According to DFT-PBE, Mn$_2$TaSi in Fm$\bar{3}$m has a modulus of rigidity (G) of 116 GPa and a Young's modulus E of 300 GPa.

According to r2SCAN+rVV10, RbCoSn$_3$ in P6$_3$/mmc has a modulus of rigidity (G) of 8 GPa and a Young's modulus E of 22 GPa.

According to r2SCAN+rVV10, TlF$_2$ in P2$_1$/c has a modulus of rigidity (G) of 14 GPa and a Young's modulus E of 37 GPa.

According to DFT-PBE, NaLaB8 in Cmmm has a modulus of rigidity (G) of 112 GPa and a Young's modulus E of 268 GPa.